Calculated properties

According to r²SCAN, a Zn dopant on an Al site (Zn(Al)) in Cu2AlBS4 (No. 82) (1 in every 4 substituted) has a ΔE_sub of 1.38 eV.
According to rev-vdW-DF2, bismuth on the aluminum site (site 2 of 2) in D022 titanium trialuminide (I4/mmm) (1 of 27 replaced) (remark: doubtful: it includes the strain energy of another functional's geometry) has a ΔE_sub of 1.35 eV.
At the HSE level, N substituting for Se in Pd3Se (Cmcm) (1 in 8) shows a ΔE_sub of 3.72 eV.
According to GGA-PBEsol, a Sc dopant on a Mg site (Sc(Mg)) in chalcopyrite MgSiAs2 (No. 122) (1 in every 16 substituted) has a ΔE_sub of 0.31 eV.
At the HSE level, a Rh dopant on a Ga site (Rh(Ga)) in GaN (1 in every 18 substituted) (remark: doubtful: it includes the strain energy of another functional's geometry) shows a ΔE_sub of 4.85 eV.
At the r²SCAN level, a Te dopant on a Bi site (Te(Bi)) (next to 4 Bi and 4 La) in LaGaBi2 (No. 191) (1 in every 24 substituted) shows a ΔE_sub of -0.74 eV.
According to r2SCAN+rVV10, In substituting for Ti in corundum-type Ti2O3 (R-3c) (1 in 16) has a ΔE_sub of 4.42 eV.
According to r2SCAN+D4, a Cu dopant on an Ag site (Cu(Ag)) (site 2 of 2) in AgAl5 (No. 156) (1 in every 8 substituted) (remark: doubtful: it includes the strain energy of another functional's geometry) has a ΔE_sub of -0.06 eV.